| formula | space group | system | functional | result |
|---|---|---|---|---|
| orthorhombic SnWO$_{5}$ | Pmm2, no. 25 | under 12 GPa | r²SCAN | unit-cell edge length a 3.760 angstrom; unit cell dimension b 13.09 angstrom; c-axis length 3.757 angstrom; volumetric mass density 6.872 g/cm3; mean distance to the closest neighbouring atom 1.862 angstrom; shortest O–neighbor distance in the first coordination shell 1.769 angstrom |
| monoclinic Sn$_{2}$Ge$_{2}$SeTe$_{3}$ | Cm, no. 8 | uniaxial strain ε = -0.75% along [001] | r²SCAN | unit-cell edge length a 14.40 angstrom; unit cell dimension b 4.279 angstrom; c-axis length 7.777 angstrom; volumetric mass density 5.988 g/cm3; mean distance to the closest neighbouring atom 2.833 angstrom; shortest Ge–neighbor distance in the first coordination shell 2.824 angstrom |
| tetragonal Ge$_{2}$SiN$_{4}$ | I-42d, no. 122 | - | GGA-PBEsol | unit-cell edge length a 6.758 angstrom; c-axis length 6.638 angstrom; volumetric mass density 5.026 g/cm3; mean distance to the closest neighbouring atom 1.779 angstrom; shortest Ge–neighbor distance in the first coordination shell 1.858 angstrom; maximum first-shell Ge–neighbour separation r$_{max}$ 1.859 angstrom |
| orthorhombic TiTaAl$_{4}$ | Imma, no. 74 | (100) in-plane biaxial strain of +1.6% | GGA-PBEsol | unit-cell edge length a 3.883 angstrom; unit cell dimension b 3.996 angstrom; c-axis length 24.75 angstrom; volumetric mass density 5.824 g/cm3; mean distance to the closest neighbouring atom 2.722 angstrom; shortest Ta–neighbor distance in the first coordination shell 2.740 angstrom |
| triclinic Ca$_{4}$HfN$_{4}$ | P-1, no. 2 | (100) in-plane biaxial strain of +2% | r²SCAN | unit-cell edge length a 6.070 angstrom; unit cell dimension b 6.231 angstrom; c-axis length 9.453 angstrom; volumetric mass density 4.222 g/cm3; mean distance to the closest neighbouring atom 2.234 angstrom; shortest N–neighbor distance in the first coordination shell 2.060 angstrom |
| rhombohedral ordered AlP$_{0.75}$Sb$_{0.25}$ | R3m, no. 160 | - | GGA-PBE | unit-cell edge length a 4.013 angstrom; c-axis length 39.51 angstrom; volumetric mass density 2.916 g/cm3; mean distance to the closest neighbouring atom 2.415 angstrom; shortest Al–neighbor distance in the first coordination shell 2.379 angstrom; maximum first-shell Al–neighbour separation r$_{max}$ 2.672 angstrom |
| rhombohedral Li$_{2}$TaNbO$_{6}$ | R-3, no. 148 | under 2 GPa | GGA-PBE | unit-cell edge length a 5.182 angstrom; c-axis length 13.80 angstrom; volumetric mass density 5.955 g/cm3; mean distance to the closest neighbouring atom 1.986 angstrom; shortest O–neighbor distance in the first coordination shell 1.984 angstrom; maximum first-shell O–neighbour separation r$_{max}$ 1.994 angstrom |
| Ru2PtNiGe4 | Pm | -0.8% biaxial strain in the (001) plane | GGA-PBE | unit-cell edge length a 5.657 angstrom; unit cell dimension b 3.232 angstrom; c-axis length 6.565 angstrom; volumetric mass density 10.32 g/cm3; mean distance to the closest neighbouring atom 2.447 angstrom; shortest Ge–neighbor distance in the first coordination shell 2.405 angstrom |
| In3Al2As2Sb3 | R3m | +1% biaxial strain in the (0001) plane | GGA-PBE | unit-cell edge length a 4.488 angstrom; c-axis length 54.24 angstrom; volumetric mass density 4.810 g/cm3; mean distance to the closest neighbouring atom 2.675 angstrom; shortest Al–neighbor distance in the first coordination shell 2.480 angstrom; maximum first-shell Al–neighbour separation r$_{max}$ 2.728 angstrom |
| Ba3ScCoO6 | R-3c | - | PBE+U | unit-cell edge length a 10.22 angstrom; c-axis length 11.04 angstrom |
| MgBi2O5 | Cmcm | - | GGA-PBEsol | unit-cell edge length a 4.263 angstrom; unit cell dimension b 10.74 angstrom; c-axis length 10.84 angstrom; volumetric mass density 6.994 g/cm3; mean distance to the closest neighbouring atom 2.131 angstrom |
| trigonal Ag$_{8}$Cu$_{7}$Al | P3m1, no. 156 | - | GGA-PBE | unit-cell edge length a 2.819 angstrom; c-axis length 35.57 angstrom; volumetric mass density 9.057 g/cm3; mean distance to the closest neighbouring atom 2.691 angstrom; shortest Al–neighbor distance in the first coordination shell 2.553 angstrom; maximum first-shell Al–neighbour separation r$_{max}$ 2.819 angstrom |